DFT results

According to PBEsol, trigonal Ba2Zr6N9 (space group P-31m) has a crystallographic density Dx of 6.31 g/cc, an energy above the convex hull of competing phases of -6 meV atom⁻¹ and a density of states at the Fermi energy of 0.14 per eV per atom.
At the r2SCAN level, orthorhombic K2Ir3Ge3 (space group Cmcm) shows a crystallographic density Dx of 7.95 g/cc, an energy above the convex hull of competing phases of 65 meV atom⁻¹, a cohesive energy of 4.64 eV/atom and a density of states at the Fermi energy of 0.36 per eV per atom.
At the r2SCAN+D4 level, SbO2(OH) (space group P-1) shows a crystallographic density Dx of 5.04 g/cc.
At the r2SCAN level, trigonal Li24CuZn7P4 (space group P3m1) shows a crystallographic density Dx of 2.71 g/cc, an energy above the convex hull of competing phases of 26 meV atom⁻¹, a cohesive energy of 2.23 eV/atom and a density of states at the Fermi energy of 0.14 per eV per atom.
At the r2SCAN level, TlPd2O4 (space group I41/a) shows a crystallographic density Dx of 9.49 g/cc, an energy above the convex hull of competing phases of 44 meV atom⁻¹, a cohesive energy of 3.76 eV/atom and a density of states at the Fermi energy of 0.37 per eV per atom.
At the r2SCAN+U level, monoclinic Cr2TiO5 (space group C2/c) shows a crystallographic density Dx of 4.72 g/cc and an energy above the convex hull of competing phases of 55 meV atom⁻¹.
At the r2SCAN level, trigonal IrCu (space group P-3m1) (no spin) shows a crystallographic density Dx of 16.20 g/cc, a cohesive energy of 5.45 eV/atom and a density of states at the Fermi energy of 0.626 per eV per atom.
According to r2SCAN+rVV10, rhombohedral Ge2Se3 (space group R-3m) has a crystallographic density Dx of 5.74 g/cc, an energy above the convex hull of competing phases of 75 meV atom⁻¹, a cohesive energy of 3.45 eV/atom and a density of states at the Fermi energy of 0.44 per eV per atom.
According to r2SCAN, hexagonal YAu3Zn2 (space group P6_3/mmc) has a crystallographic density Dx of 12.12 g/cc, an energy above the convex hull of competing phases of 10 meV atom⁻¹, a cohesive energy of 3.46 eV/atom and a density of states at the Fermi energy of 0.32 per eV per atom.
At the r2SCAN0 level, tetragonal Ba26YO26N (space group I4mm) shows a crystallographic density Dx of 6.05 g/cc and an energy above the convex hull of competing phases of 24 meV atom⁻¹.
At the r2SCAN level, tetragonal MgPt5Si (space group P4/mmm) shows a crystallographic density Dx of 15.77 g/cc, an energy above the convex hull of competing phases of 95 meV atom⁻¹, a cohesive energy of 5.58 eV/atom and a density of states at the Fermi energy of 0.68 per eV per atom.
According to r2SCAN, triclinic Ba7Sr6Hg(O2)14 (space group P-1) has a crystallographic density Dx of 5.33 g/cc, an energy above the convex hull of competing phases of 50 meV atom⁻¹ and a cohesive energy of 4.42 eV/atom.
At the r2SCAN+U level, triclinic ordered CsFeSn0.125Si1.875O6 (space group P1) shows a crystallographic density Dx of 3.48 g/cc and an energy above the convex hull of competing phases of 23 meV atom⁻¹.
At the r2SCAN level, monoclinic Rb3Y18Sn4Se17 (space group C2/m) shows a crystallographic density Dx of 5.35 g/cc, an energy above the convex hull of competing phases of 9 meV atom⁻¹, a cohesive energy of 4.98 eV/atom and a density of states at the Fermi energy of 0.26 per eV per atom.
According to r2SCAN, rhombohedral ordered Hf0.5Zr0.5C (space group R-3m) has a crystallographic density Dx of 9.54 g/cc, an energy above the convex hull of competing phases of 2 meV atom⁻¹, a cohesive energy of 7.86 eV/atom and a density of states at the Fermi energy of 0.12 per eV per atom.
At the r2SCAN+rVV10 level, trigonal Ga6Se7 (space group P3m1) shows a crystallographic density Dx of 5.15 g/cc and a cohesive energy of 3.49 eV/atom.